Q: What does r2SCAN+rVV10 give for a single W adatom on Cu(111) with Pt in a quarter of its top layer (remark: the added element's arrangement is assumed)?
A: The adatom–Cu bond length (shortest) at the lowest-barrier diffusion transition state is 2.32 Å, the hTS of the easiest hop (zero at the clean surface's outermost atom) is 1.62 Å, the Bader charge at the saddle point of the lowest-barrier hop is 0.57 e and the magnitude of the adatom's Hirshfeld spin moment at the transition state of the lowest-barrier hop is 2.86 μ_B.